First-principles data

| formula | symmetry | theory | offset of the lowest direct bandgap above the fundamental bandgap in one-shot GW before excitonic corrections [eV] |
|---|---|---|---|
| O3-ScNaO2 | - | G0W0 from r2SCAN | 0.70 |
| Ga5O6N | C2/m | G0W0 from r2SCAN | 0.03 |
| PbCa3S4 | No. 65 | G0W0 from r2SCAN | 0.09 |